First-principles data

Sr2ZnBiN [P21/m] by r2SCAN and r2SCAN+rVV10 → electronic permittivity 9.49, ionic permittivity 9.26, refractive index 3.08, birefringence 0.887, reflectance below the gap 0.260, electronic polarisability 22.4 Å³ per formula unit
LaCoF5 [C2/c] by r2SCAN+U and HSE06 → electronic permittivity 2.19, ionic permittivity 5.41, refractive index 1.48, birefringence 0.024, reflectance below the gap 0.037, electronic polarisability 7.77 Å³ per formula unit
Na3CrCl6 [P-31c] by r2SCAN+U and HSE06 → electronic permittivity 2.67, ionic permittivity 2.54, refractive index 1.63, birefringence 0.017, reflectance below the gap 0.058, electronic polarisability 20.6 Å³ per formula unit
Ba3WO6 [C2/m] by DFT-HSE06 → electronic permittivity 3.97, refractive index 1.99, birefringence 0.009, reflectance below the gap 0.110, electronic polarisability 20.1 Å³ per formula unit
CdZnSi2P4 [I-4] by DFT-r2SCAN → electronic permittivity 9.63, ionic permittivity 2.13, refractive index 3.10, birefringence 0.006, reflectance below the gap 0.263, electronic polarisability 28.4 Å³ per formula unit
Ba3InB9O18 [P63/m] by DFT-HSE06 → electronic permittivity 2.81, refractive index 1.68, birefringence 0.112, reflectance below the gap 0.064, electronic polarisability 33.0 Å³ per formula unit
SrCaHfTiO6 [F-43m] by DFT-r2SCAN (remark: has imaginary modes) → electronic permittivity 4.73, refractive index 2.17, birefringence 0.000, reflectance below the gap 0.137, electronic polarisability 16.8 Å³ per formula unit, highest polar longitudinal frequency 798 cm-1
Ba2Cd2As3 [C2/m] by r2SCAN and r2SCAN+rVV10 → electronic permittivity 11.6, ionic permittivity 8.15, refractive index 3.40, birefringence 0.303, reflectance below the gap 0.298, electronic polarisability 37.3 Å³ per formula unit
BaNb2O6 [C2221] by DFT-HSE06 → electronic permittivity 4.55, refractive index 2.13, birefringence 0.088, reflectance below the gap 0.131, electronic polarisability 16.1 Å³ per formula unit
CdV2O6 [C2/m] by DFT-HSE06 → electronic permittivity 4.00, refractive index 2.00, birefringence 0.140, reflectance below the gap 0.111, electronic polarisability 14.6 Å³ per formula unit
N-Nb2O5 by DFT-r2SCAN (remark: has imaginary modes) → electronic permittivity 4.88, refractive index 2.21, birefringence 0.128, reflectance below the gap 0.142, electronic polarisability 13.3 Å³ per formula unit, highest polar longitudinal frequency 1017 cm-1 [lab value: Nb2O5 (B, C2/c): refractive index 2.64 (at 632.8 nm)]
FeSc(AsO4)2 [I-4m2] by r2SCAN+U and HSE06 → electronic permittivity 4.14, ionic permittivity 15.0, refractive index 2.03, birefringence 0.166, reflectance below the gap 0.116, electronic polarisability 16.4 Å³ per formula unit
SrPdPt2O6 [Cmmm] by DFT-r2SCAN → electronic permittivity 9.67, ionic permittivity 4.27, refractive index 3.11, birefringence 0.114, reflectance below the gap 0.264, electronic polarisability 21.8 Å³ per formula unit
Ca2ZnMoO6 [P21/c] by DFT-HSE06 → electronic permittivity 4.59, refractive index 2.14, birefringence 0.030, reflectance below the gap 0.132, electronic polarisability 15.0 Å³ per formula unit
PtSe2O5 [C2/c] by DFT-HSE06 → electronic permittivity 4.01, refractive index 2.00, birefringence 0.196, reflectance below the gap 0.111, electronic polarisability 13.8 Å³ per formula unit
CaV4O10 [Pmm2] by DFT-HSE06 → electronic permittivity 4.02, refractive index 2.01, birefringence 0.268, reflectance below the gap 0.112, electronic polarisability 23.3 Å³ per formula unit
CsSO3F [P21/c] by DFT-r2SCAN → electronic permittivity 2.18, ionic permittivity 2.81, refractive index 1.48, birefringence 0.025, reflectance below the gap 0.037, electronic polarisability 7.55 Å³ per formula unit [lab value: CsSO3F (phase not stated): refractive index 1.4755 (at 589 nm, in the basal plane)]
BiNbO4 [C2/c] by DFT-HSE06 → electronic permittivity 5.73, refractive index 2.39, birefringence 0.177, reflectance below the gap 0.169, electronic polarisability 11.5 Å³ per formula unit
Ba2TaVO6 [I4/mmm] by DFT-HSE06 → electronic permittivity 4.75, refractive index 2.18, birefringence 0.048, reflectance below the gap 0.138, electronic polarisability 17.6 Å³ per formula unit
Sr6N2Te3 [I4/mmm] by r2SCAN and r2SCAN+rVV10 → electronic permittivity 5.79, ionic permittivity 9.29, refractive index 2.41, birefringence 0.075, reflectance below the gap 0.170, electronic polarisability 49.2 Å³ per formula unit
α-VO(TeO3) [P21/c] by r2SCAN+U and HSE06 → electronic permittivity 4.92, ionic permittivity 8.76, refractive index 2.22, birefringence 0.155, reflectance below the gap 0.143, electronic polarisability 10.4 Å³ per formula unit
In3GaO6 [R-3] by DFT-HSE06 → electronic permittivity 3.98, refractive index 2.00, birefringence 0.028, reflectance below the gap 0.110, electronic polarisability 14.5 Å³ per formula unit
Cu2InAlSe2S2 [C2] by DFT-HSE06 → electronic permittivity 6.58, refractive index 2.57, birefringence 0.021, reflectance below the gap 0.193, electronic polarisability 26.5 Å³ per formula unit
C16H20CuN4O6 [P-1] by r2SCAN+rVV10 and HSE06 (remark: has imaginary modes) → electronic permittivity 2.77, refractive index 1.66, birefringence 0.314, reflectance below the gap 0.062, electronic polarisability 37.0 Å³ per formula unit, highest polar longitudinal frequency 3770 cm-1
Ba3Y2MoO9 [C2/c] by DFT-HSE06 → electronic permittivity 4.25, refractive index 2.06, birefringence 0.022, reflectance below the gap 0.120, electronic polarisability 28.7 Å³ per formula unit
Mn3In2Sb3O14 [C2/m] by r2SCAN+U and HSE06 (remark: has imaginary modes) → electronic permittivity 4.17, refractive index 2.04, birefringence 0.071, reflectance below the gap 0.117, electronic polarisability 31.8 Å³ per formula unit, highest polar longitudinal frequency 834 cm-1
Gd2MoO6 [I41/acd] by DFT-HSE06 → electronic permittivity 4.12, refractive index 2.03, birefringence 0.002, reflectance below the gap 0.116, electronic polarisability 14.6 Å³ per formula unit
AgMg2WO6 [P1] by DFT-HSE06 → electronic permittivity 5.69, refractive index 2.39, birefringence 0.615, reflectance below the gap 0.168, electronic polarisability 16.6 Å³ per formula unit
Na3VO3S [R3c] by DFT-HSE06 → electronic permittivity 3.05, refractive index 1.75, birefringence 0.138, reflectance below the gap 0.074, electronic polarisability 12.3 Å³ per formula unit
AgZnAsS3 [Cc] by DFT-r2SCAN → electronic permittivity 7.36, ionic permittivity 4.44, refractive index 2.71, birefringence 0.246, reflectance below the gap 0.213, electronic polarisability 20.4 Å³ per formula unit
SrTeSe2 [Pm] by DFT-HSE06 → electronic permittivity 10.3, refractive index 3.22, birefringence 1.315, reflectance below the gap 0.276, electronic polarisability 21.9 Å³ per formula unit
half-Heusler NbFeSb by DFT-HSE06 → electronic permittivity 19.9, refractive index 4.46, birefringence 0.000, reflectance below the gap 0.401, electronic polarisability 10.7 Å³ per formula unit